Calculated properties

## transition state of the gas-phase ligand exchange Ru(Me-amd)2(CO)2 + SiH2I2 → Ru(Me-amd)I(CO)2 + SiH2IN(C(CH3)(NCH3))(CH3), singlet path; Me-amd: N,N'-dimethylacetamidinate
ωB97X-D3(BJ) results
breaking ruthenium–nitrogen bond distance: 2.16 Å
MBO of the breaking Ru–N bond: 0.34
breaking silicon–iodine bond distance: 2.76 Å
MBO of the breaking Si–I bond: 0.68
interatomic distance R(Ru-I) of the incipient bond: 3.41 Å
MBO of the forming Ru–I bond: 0.17